Calculated properties

NiMoO<sub>3</sub> (nickel molybdenum oxide) (#1); r²SCAN+U; net spin moment 0.0 μB/atom
Rb<sub>2</sub>BaTe<sub>2</sub>O<sub>8</sub> (#2); DFT (r2SCAN); volume per atom 19 Å³ per atom
magnesium selenide (MgSe) (#93); DFT (r2SCAN); density 3.04 g/cm3; signed distance to the hull of all other phases (positive above) 272 meV per atom; crystal binding energy relative to isolated atoms 3.32 eV per atom [experiment: MgSe (phase not stated): cohesive energy 662 kJ/mol (heats of formation); MgSe (rock salt, Fm-3m): density 4.21 g/cm³]
AgCd<sub>2</sub>FeTe<sub>4</sub> (silver cadmium iron telluride) (#121); r²SCAN+rVV10; density 5.85 g/cm3; crystal binding energy relative to isolated atoms 2.84 eV per atom
ordered MoSe<sub>0.5</sub>S<sub>1.5</sub> (#156), reaction: uptake_O2; the RPA on a reaction (on r²SCAN's orbitals); RPA energy release (−ΔE) for the O<sub>2</sub> uptake reaction 3.74 eV per molecule
MgSbTe (#156); r²SCAN+rVV10; volume per atom 28 Å³ per atom
Ta<sub>4</sub>CrSi<sub>3</sub> (tantalum chromium silicide) (#140); DFT (r2SCAN); elastic shear modulus 139 GPa; Young's modulus E 344 GPa
Zr<sub>3</sub>TiMnRuO (#216); a learned potential, on a structure that the potential relaxed and DFT didn't; volume of the MLFF-optimized structure without DFT optimization 15.64 Å³ per atom; E<sub>f</sub> (MLIP energy and geometry, not DFT-relaxed) -1.111 eV per atom; MLP-predicted formation energy with respect to competing phases for a structure relaxed by the MLP only, without DFT 22 meV per atom
Fe<sub>9</sub>BeAl<sub>17</sub> intermetallic (#107); DFT (r2SCAN); volume per atom 12 Å³ per atom
Co<sub>2</sub>CuGe<sub>3</sub> (cobalt copper germanide) (#12); DFT (r2SCAN); formation energy per atom 0.0 eV per atom
Bi2Cd5O8 (I4/mmm); DFT (r2SCAN); formation energy per atom -1.1 eV per atom
Cu<sub>3</sub>VS<sub>3</sub> (copper vanadium sulfide) (#3); r²SCAN+rVV10; net spin moment 0.0 μB/atom
K<sub>2</sub>AgMg<sub>4</sub>Ga<sub>4</sub>NOF<sub>24</sub> (#6); DFT (r2SCAN); elastic shear modulus 34 GPa; Young's modulus E 82 GPa
Fe<sub>6</sub>In<sub>7</sub>GaO<sub>21</sub> (iron indium gallium oxide) (#11); r²SCAN+U; volume per atom 12 Å³ per atom
magnesium tin nitride (MgSnN<sub>2</sub>) (#166); DFT (r2SCAN); bulk modulus B 178 GPa
CaBi<sub>2</sub>SiO<sub>6</sub> (#2); DFT (r2SCAN); formation energy per atom -2.3 eV per atom